r2SCAN with half a core hole predicts that an O atom (neighbours Ga at 1.84 Å (which has 4 O), Zn at 1.98 Å (4 O), In at 2.11 Å (5 O); 3.14 Å from the defect) at an O vacancy (charge +2; the missing O was bonded to 2 In and 1 Ga; nearest metals In at 2.2 Å, Ga at 2.3 Å, Zn at 2.8 Å and In at 3.3 Å) in a-InGaZnO$_4$ at a low density of 4.75 g/cm³ (1 eV broadening, energy scale calibrated to ZnO's measured peak) (remark: not checked against measurements; a learned potential made the glass; includes a lasting rearrangement of the glass) has an O K-edge absorption cross section at the 1st of 2 peaks of 1.07 Mb and an O K-edge XAS intensity at the top of peak 2 of 2 (as a cross section) of 0.96 Mb.